Calculated properties

| Compound | System | Method | Remark | Result |
|---|---|---|---|---|
| amorphous In-Ga-Zn oxide (In:Ga:Zn = 1:4:1) | Zn atom (bonded to 4 O; 3.72 Å from the defect) at interstitial H (charge -1; as a hydroxyl; nearest metals Ga at 2.4 Å, Ga at 2.5 Å, Ga at 2.6 Å, Ga at 3.0 Å and In at 3.1 Å) | LAK on r2SCAN geometries | such values missed their lab check; a learned potential made the glass; metals trap two of the electrons, and in HSE06 such forms are almost never as stable as charge +1 | quadrupole coupling C_Q of ⁶⁷Zn 26.4 MHz |
| amorphous mixed oxide of indium, gallium and zinc in the atomic proportions 1:3:6 | O atom (neighbours Zn at 1.95 Å (which has 4 O), Zn at 1.99 Å (4 O), Zn at 2.01 Å (4 O), Zn at 2.11 Å (4 O)), non-defective cell, melt-quench realization 6, spectrum broadened by 1 eV, photon energies calibrated using the experimental ZnO peak | LAK with a full core hole on r2SCAN geometries | such values missed their lab check; a learned potential made the glass | peak energy of the O K-edge absorption (5th of 5 peaks) 546.5 eV |